First-principles data

YbOsO3 (Cmcm) was studied in DFT (r2SCAN), where its ρ × λ (worst axis) equals 395 ×10⁻¹⁶ Ω m² and its degree of transport spin polarisation equals 8 %.
Y3Ag (P4/mmm) was studied in DFT (r2SCAN), where its saturation magnetisation μ_0M_s equals 0.23 T and its Fermi-level spin polarization equals 41 %.